Simulation summary

The point defect Ba(Hf) in monoclinic hafnium dioxide (P21/c) (charge -1, spin 1/2, about C1 symmetry, nucleus: Hf with 7 O at 1.98 to 2.33 Å, 2.28 Å from the atom with the most spin) was studied in hybrid DFT (HSE06) (remark: this charge is never the stable one; the isotropic part lacks core polarization), where its principal ¹⁷⁷Hf hyperfine value (smallest in size) equals -19.0 MHz, its principal ¹⁷⁷Hf hyperfine value (middle in size) equals -20.0 MHz and its principal ¹⁷⁷Hf hyperfine value (largest in size) equals -21.4 MHz.